Q: What does r²SCAN-D4/SMD//B3LYP-D4 give for the attack of aqueous HF2⁻ on the SiGe cluster model Ge(SiH3)2(OH)-GeH3 with cleavage of the Ge–Ge bond (3 additional explicit water molecules, 1 M etchant, direct pathway without adduct formation) (remark: this method missed its lab check; the vibrations don't confirm a saddle)?
A: The free energy ΔG at 25 °C of the first activated complex, in which Ge-F forms as Ge-Ge breaks, taking the separated reactants as zero is 121.9 kJ/mol.

Task: estimate the GGA-PBEsol result for the band of the torsion of OH bonded to Si (one mode per cell) at the reacting site before the step O-HfCl3* + HCOOH → O-HfCl2(O2CH)* + HCl (earlier: HfCl4 binds at O-H and loses Cl as HCl) on α-cristobalite SiO2(101) with 4.9 single silanols per nm² (1.6 nm² cell) (remark: not checked against measurements; rough, from few k-points).
Answer: in-plane IR intensity per cell (x + y) 120 km/mol

Q: What does r²SCAN+rVV10 on rev-vdW-DF2 geometries give for an ordered monolayer of the carboxylic acid C11H5F17O2 (R-COOH → RCOO* + H*, R = 1H,1H,2H,2H-perfluorodecyl, H* on a surface anion) on bare β-Ga2O3(010) (remark: not checked against measurements; the uncoated surface has a lower, rebuilt form; a small difference, which magnifies errors)?
A: The grafting energy per additional molecule between grafting densities of 1.46 and 2.91 nm⁻² (negative = favourable) is -3.0 eV.

Q: What does LAK on r²SCAN geometries give for an O atom (bonded to 2 In and 1 Ga; to 1 In and 2 Ga without the defect; 3.99 Å from the defect) at an O vacancy (charge +2; the missing O was bonded to 2 In, 1 Ga and 1 Zn; nearest metals In at 2.1 Å, Ga at 2.2 Å, In at 2.3 Å, Zn at 2.6 Å and In at 3.2 Å) in amorphous indium gallium zinc oxide with an atomic ratio of In:Ga:Zn = 2:3:1 (remark: such values missed their lab check; a learned potential made the glass)?
A: The oxygen-17 quadrupolar coupling C_Q is 5.87 MHz.

Task: estimate the r2SCAN meta-GGA result for Ta_{i} in C-type yttrium oxide (most stable configuration on the diffusion path) (remark: not checked against measurements).
Answer: relaxation volume for q = +2, EF at the VBM 13.2 Å³ and ΔV_rel (q = +2, EF = EC) 21.9 Å³

Q: What does optB88-vdW//rev-vdW-DF2 give for Mo(CO) adsorbed on Mo/Si-terminated tetragonal MoSi2(110) (remark: the same calculation in rev-vdW-DF2 missed its lab check; some starts fell apart, so it may be short-lived)?
A: The E_form using solid Mo and CH4, H2O and H2 gases as references is 2.49 eV.

Task: estimate the optB86b-vdW on r²SCAN geometries result for Re diffusion by exchange with a vacancy in hexagonal palladium silicide (space group P-62m, No. 189) (substitutional on the Pd site, paired with a Pd vacancy, chemical potentials limited by the elemental phases or spontaneous vacancy formation, competing compounds neglected) (remark: the same calculation in r2SCAN missed its lab check; diffusion in real samples may be far faster).
Answer: activation energy for diffusion including vacancy formation in the palladium-rich limit 2.85 eV and activation energy for diffusion including vacancy formation in the silicon-rich limit 1.84 eV

Q: What does harmonic transition-state theory on optB88-vdW//rev-vdW-DF2 give for the reaction SiH3Cl* → SiH2Cl* + H* on Si-terminated CoSi2(111) precovered with 3.6 CO per nm² (1.12 nm² cell) (remark: the same calculation in rev-vdW-DF2 missed its lab check on clean surfaces' barriers; DFT didn't follow the whole path)?
A: The log10 k_fwd (s⁻¹) at 200 °C is 2.6, the log10 k_fwd (s⁻¹) at 300 °C is 4.2, the log10 k_fwd (s⁻¹) at 400 °C is 5.4, the log₁₀(k_−1/s⁻¹), reverse step, per site with θ = 1 for each reacting adsorbate, T = 300 °C is 2.7 and the log10 of the reactive uptake coefficient at 300 °C, excluding site blocking by the layer is -6.9.

Q: What does LAK on r²SCAN geometries give for an O atom (bonded to 3 In and 1 Ga; 2.91 Å from the defect) at an O vacancy with one H 4.0 Å away (charge -1; as H on metal; the missing O was bonded to 2 In and 1 Ga; the metals nearest to the vacant site are Zn at 1.7 Å, In at 2.0 Å, In at 2.5 Å, Zn at 3.0 Å and Ga at 3.5 Å) in a-InGaZnO4 cooled at a rate of 270 × 10¹² K/s (remark: such values missed their lab check; a learned potential made the glass; it may ionize in a larger cell; metals trap two of the electrons, and in HSE06 such forms are almost never as stable as charge +1)?
A: The oxygen-17 quadrupolar coupling C_Q is 1.88 MHz.

Q: What does RPBE//rev-vdW-DF2 give for SiH3Cl* on Si-terminated IrSi(011) (b < a < c) at a preadsorbed Cl coverage of 8.9 nm⁻² (surface cell area 1.57 nm²) (remark: the same calculation in rev-vdW-DF2 missed its lab check on clean surfaces)?
A: The adsorption energy (negative values indicate binding) is 0.28 eV.

Task: estimate the r2SCAN meta-GGA result for an In atom (bonded to 5 O; 3.00 Å from the defect) at an O vacancy holding two H (charge +2; as one H on metal and a hydroxyl; the missing O was bonded to 3 In and 1 Ga; nearest metals Ga at 1.8 Å, In at 2.2 Å, In at 2.5 Å, In at 2.8 Å and In at 3.6 Å) in amorphous indium gallium zinc oxide with an atomic ratio of In:Ga:Zn = 10:1:1 (remark: not checked against measurements; a learned potential made the glass; includes a lasting rearrangement of the glass; without the cell's charged background, about 0.2 eV higher per unit of positive charge; with the core hole its sign may differ).
Answer: In 1s XPS binding energy shift (initial-state approximation) referenced to the mean of all In sites in the defect-free film 0.00 eV and In 1s BE shift (initial state only, same atom, defective minus pristine) 0.29 eV

Task: estimate the r2SCAN meta-GGA result for a Zn atom (bonded to 4 O; 3.69 Å from the defect) at an O vacancy with one H 2.9 Å away (charge -1; as H on metal; the missing O was bonded to 4 Zn; the metals nearest to the vacant site are Zn at 1.1 Å, Zn at 1.6 Å, Zn at 2.2 Å, Zn at 3.2 Å and Zn at 3.3 Å) in amorphous indium gallium zinc oxide with an atomic ratio of In:Ga:Zn = 1:1:4 (remark: not checked against measurements; a learned potential made the glass; metals trap two of the electrons, and in HSE06 such forms are almost never as stable as charge +1; includes a lasting rearrangement of the glass; without the cell's charged background, about 0.2 eV higher per unit of positive charge; with the core hole its sign may differ).
Answer: Zn 1s XPS binding energy shift (initial-state approximation) referenced to the mean of all Zn sites in the defect-free film 0.05 eV and Zn 1s BE shift (initial state only, same atom, defective minus pristine) -0.07 eV

Q: What does PBEsol on HSE06 geometries give for the Ta_{Zr}–Sc_{Zr} complex in monoclinic zirconia (space group P2_1/c, No. 14) (charge -1, spin 1/2, about C1 symmetry, nucleus: O with 1 Ta at 2.17 Å and 3 Zr at 2.17 to 2.28 Å, 2.17 Å from the atom with the most spin)?
A: The a_iso(¹⁷O) is 1.68 MHz, the axial component of the ¹⁷O hyperfine tensor, (A∥ − A_iso)/2 is -2.92 MHz, the electric quadrupole interaction constant eQV_zz/h of O-17 is -1.05 MHz and the Voronoi spin population of the atom is 0.032 electrons.

Task: estimate the rev-vdW-DF2 result for SiHOC(CF3)(CHC(CF3)(O))(ads) on Ir(100).
Answer: Si–H bond distance in the adsorbate 1.49 Å and longest C–F bond in the adsorbed species 1.36 Å

Q: What does r2SCAN meta-GGA give for N on Ge's site with added H near the interface of GeO2 on Ge(001) (4.0 Å into the Ge from interface 1) (remark: one site in one model; this method missed its lab check)?
A: The N–H interatomic distance, q = 0 is 1.045 Å, the harmonic ν(N-H) at charge state 0 is 2890 1/cm, the anharmonic N-H stretch vibration wavenumber, q = 0 is 2515 1/cm, the N-D stretch frequency in the harmonic approximation, charge state 0 is 2112 1/cm and the N-D local vibrational mode (LVM) frequency with anharmonic correction, charge state 0 is 1918 1/cm.

Task: estimate the HSE06 hybrid DFT result for an H interstitial near the Al2O3/Al0.25Ga0.75N(0001) interface (Al2O3 on N-face Al0.25Ga0.75N(000-1), interface 2, 0.9 Å deep in the Al0.25Ga0.75N, 1 N neighbours for q = +1, 2 Al for q = -1) (remark: one site in one model; its depth differs with its charge; this method missed its lab check).
Answer: (+1/-1) charge transition level above the VBM of Al0.25Ga0.75N 3.33 eV, CTL (+1/-1) depth below the Al0.25Ga0.75N CBM 0.39 eV, Et − Ev (+1/-1), a-Al2O3 4.36 eV and thermodynamic transition level (+1/-1), energy below the conduction band minimum of amorphous Al2O3 1.08 eV

Q: What does HSE06 hybrid DFT give for the V_{Al}–Mg_{Al} complex in wurtzite aluminum nitride (space group P6_3mc, No. 186) (charge 0, spin 1, about Cs symmetry, nucleus: N with 2 Al at 1.85 Å and 1 Mg at 2.02 Å, 3.5 Å from the atom with the most spin) (remark: the ground state is unsure; may be spin-contaminated)?
A: The principal component of A(¹⁴N) with the smallest absolute value is 8.45 MHz, the intermediate-magnitude principal value of the ¹⁴N hyperfine tensor is 8.50 MHz, the largest-magnitude principal component of the nitrogen-14 hyperfine interaction is -45.1 MHz and the core-polarization correction to the ¹⁴N Fermi-contact hyperfine coupling is 17.4 MHz.

Task: estimate the DFT-LDA result for P42/nmc tetragonal HfO2 containing 6.25% calcium and 12.5% tantalum on the metal sites (fully relaxed, single Hf26Ta4Ca2O64 SQS) (remark: not checked against measurements; the tetragonal cell is distorted, and is tetragonal only on average).
Answer: shortest pseudocubic lattice parameter 5.021 Å, middle pseudocubic lattice parameter 5.022 Å and longest pseudocubic lattice constant 5.110 Å

Task: estimate the PBEsol ΔSCF on r²SCAN+rVV10 geometries result for an O atom (in C12H21O2Ti; bonded to C and Ti; accepting an H bond from O; one of 2 alike) of the adsorbed product of the step O-H* + Ti(C5Me5)(OMe)3 → O-Ti(C5Me5)(OMe)2* + MeOH on hydroxylated anatase TiO2(001), with 4.7 terminal OH per nm² (coverage 0.78 per nm²) (remark: its lab check passed, but had no case like this; the real surface's full reconstruction is left out; the product may have lower forms).
Answer: BE(O 1s) relative to E_vac of the surface prior to adsorption (single-line experimental calibration) 536.51 eV and ΔEB(O 1s) relative to the substrate line 0.83 eV

Q: What does optB88-vdW//rev-vdW-DF2 give for the reaction Ru(CH2CHCH2)2(cod)* → Ru(CH2CHCH2)(CH2CCH2)(cod)* + H* on Ru(0001) precovered with 1.9 CH2CHCH2 per nm² (1.59 nm² cell, cod: 1,5-cyclooctadiene) (remark: the same calculation in rev-vdW-DF2 missed its lab check on clean surfaces' barriers; any barrier to entering the layer is left out)?
A: The transition-state energy relative to the gas-phase reactant is -0.53 eV.

Task: estimate the rev-vdW-DF2 result for the reaction CH3N(CH3)CH2CH2NCH3* → CH3N(CH3)CH2CH2NCH2* + H* on Al-terminated Ni2Al3(10-11) (remark: not checked against measurements).
Answer: reaction energy E_rxn, non-interacting separate adsorbates -0.13 eV

Q: What does PBEsol + non-self-consistent spin-orbit coupling on rescaled r²SCAN geometries give for an unsupported (100) film with a thickness of 0.75 nm, made of cubic OsAl (space group Pm-3m, No. 221) (5-atomic-layer slab, Al termination on both surfaces, 300 K, current ∥ [011]) (remark: not checked against measurements)?
A: The ballistic electrical conductance per unit transverse length is 5.24 G₀/nm, the Sharvin conductance per unit cross section GSh/A is 0.542 ×10¹⁵ S/m², the (G_bal/A)/(G_bal/A)_bulk is 0.434 and the fraction of bulk conductivity at the same constant scattering time is 0.443.

Q: What does ωB97M-V//ωB97X-D3(BJ) give for In(CH3)3 + SnCl4 → In(CH3)2Cl + Sn(CH3)Cl3 (gas-phase ligand exchange) (remark: not checked against measurements)?
A: The ΔH‡(298 K) relative to separated reactants on the singlet surface is 5.9 kJ/mol.

Task: estimate the PBEsol ΔSCF on r²SCAN geometries result for a Hf atom (bonded to 4 O at 2.00 to 2.17 Å, 1 H at 2.24 Å and 1 Ti at 2.96 Å; bonded to the added H; 2.8 Å into the orthorhombic Hf0.5Zr0.5O2 from the electrode's outer plane that the polarization points away from) at interstitial H (1.8 Å into the orthorhombic Hf0.5Zr0.5O2 from the electrode's outer plane that the polarization points away from) in a stack of TiN(111)/o-Hf0.5Zr0.5O2/TiN(111) capacitor (remark: atoms' shifts narrowly missed their lab check; one small model of the interface; the stack's own moments are left out; a final state screened by an electron from the metal, up to 1 eV under the poorly screened one; the oxide's binding energies are probably too high).
Answer: Fermi-referenced Hf 4f binding energy of the solid minus the vacuum-referenced value for HfF4 gas -8.80 eV